Simulation summary

Q: What does VASP (PBEsol with hybrid band edges) give for Ga-doped Ge (10^20.05 cm⁻³) grown at 700 °C (remark: in holes, at the solubility limit)?
A: The log10 of the doping limit per cubic centimeter is 20.49.

Q: What does HSE06 defect energies with mass action give for 10^19 cm⁻³ Nb-doped MoS2 from growth at 475 °C and anion share 0.1 (remark: in holes, at the solubility limit)?
A: The log10 of the doping limit per cubic centimeter is 18.15.

Task: estimate the DFT code (r²SCAN) result for a cubic BN crystal with 10^19.25 beryllium atoms per cubic centimeter, grown at a temperature of 1700 °C and an anion share of 1 (remark: in holes, at the solubility limit).
Answer: log10 of the doping limit per cubic centimeter 19.56

Q: What does VASP (PBEsol with hybrid band edges) give for GaSb, doped with 10^18.6 cm⁻³ Zn, grown at 675 °C with anion share 0.85 and 10^−3 bar of hydrogen, annealed at 400 °C (remark: in holes, at the solubility limit)?
A: The log10 of the doping limit per cubic centimeter is 20.42.

Q: What does VASP (PBEsol with hybrid band edges) give for 10^19.08 cm⁻³ Na-doped SnSe from growth at 570 °C and anion share 1 (remark: in holes, at the solubility limit)?
A: The log10 of the doping limit per cubic centimeter is 20.21.

Task: estimate the VASP (PBEsol) result for 4H-SiC, doped with 10^19.95 cm⁻³ Al, grown at 1600 °C with anion share 1 and 10^−1 bar of hydrogen (remark: hydrogen from H2 or its compound with the anion, whichever gives it the lower chemical potential; in holes, at the solubility limit).
Answer: log10 of the doping limit per cubic centimeter 19.63

Q: What does HSE06 defect energies in mass action give for 4H-SiC, doped with 10^20.1 cm⁻³ Al, grown at 1400 °C with anion share 1 (remark: in holes, at the solubility limit)?
A: The log10 of the doping limit per cubic centimeter is 17.88.

Q: What does VASP (PBEsol with hybrid band edges) give for 10^18.87 cm⁻³ Be-doped BP from growth at 1100 °C and anion share 0.4 (remark: in holes, at the solubility limit)?
A: The log10 of the doping limit per cubic centimeter is 18.79.

Task: estimate the VASP (PBEsol with hybrid band edges) result for GaAs–AlAs alloy (25% AlAs) doped with Cd to 10^16.1 cm⁻³ and grown at 400 °C at anion share 0.5 (remark: in holes, at the solubility limit).
Answer: log10 of the doping limit per cubic centimeter 16.38

Q: What does HSE (33% exact exchange) defect energies in mass action give for 10^19.6 cm⁻³ Li-doped SnO from growth at 680 °C and anion share 1 (remark: in holes, at the solubility limit)?
A: The log10 of the doping limit per cubic centimeter is 19.57.

Task: estimate the VASP (PBEsol with hybrid band edges) result for diamond (C), doped with 10^18.8 cm⁻³ B, grown at 1700 °C (remark: in holes, at the solubility limit).
Answer: log10 of the doping limit per cubic centimeter 17.76

Q: What does HSE (33% exact exchange) defect energies in mass action give for a solid solution of 42 mol% GaP in GaAs, Zn-doped at a level of 10^19.3 cm⁻³, grown under hydrogen (10^−1 bar, 1000 °C, anion share 0.6) and thermally annealed at 475 °C (remark: in holes, at the solubility limit)?
A: The log10 of the doping limit per cubic centimeter is 19.80.